Computed values

We ran PBEsol+D3(BJ) on the (010) surface of Na$_{5}$InO$_{4}$ in Pmmn, no. 59 (11.4 Å film) and found that its ionisation energy is 3.28 eV.